DFT results

## TlBi₂O₄Br in No. 123
r²SCANh results
calculated band gap: 2.37 eV

## RbTlCl₂ in No. 123
HSEsol results
calculated band gap: 3.53 eV

## UB in No. 12
DFT-r2SCAN results
bulk modulus: 196 GPa

## AgPbAuO₂ in No. 15
r²SCAN+rVV10 results
calculated band gap: 0.88 eV

## AgCuF4 in P-1
DFT-r2SCAN results
volume: 13.2 Å³/atom

## HgPd3S4 in Pm-3n
DFT-r2SCAN results
density: 7.32 g/cm³
energy above competing phases: 136 meV/atom
cohesive energy: 3.35 eV/atom
states at Fermi level: 0.19 per eV per atom

## Bi3Al2Te3I2Br7 in Cm
r²SCAN+D4 results
volume: 37.2 Å³/atom

## Yb3Tl in Pm-3m
DFT-r2SCAN results
largest atomic moment: 0.19 μB
magnetisation: 0.07 T
size of the spin polarisation at Fermi level: 67 %
lead of parallel spins over the best other order: 4 meV per magnetic atom

## LaPO₄ in No. 180
PBEsol, quasi-harmonic to first order results
mean linear thermal expansion at 300 K by PBEsol: 4.1 10⁻⁶/K
mean linear thermal expansion from 300 to 1000 K by PBEsol: 5.1 10⁻⁶/K
mean Grüneisen parameter at 300 K by PBEsol: 0.65
thermal expansion along a at 300 K by PBEsol: 1.3 10⁻⁶/K
thermal expansion along b at 300 K by PBEsol: 1.3 10⁻⁶/K
thermal expansion along c at 300 K by PBEsol: 9.7 10⁻⁶/K
experimental value: LaPO4 (monazite, P21/c): linear thermal expansion coefficient 10.5 10⁻⁶/K

## LuAuGe in No. 186
DFT-r2SCAN results
formation energy: -0.82 eV/atom

## Li₂EuBe₂Ge₂ in No. 194
r²SCAN+rVV10 results
remark: the magnetic order is undecided
magnetic moment: 0.00 μB/atom

## LiIn2 in P63/mmc
DFT-r2SCAN results
magnetic moment: 0.00 μB/atom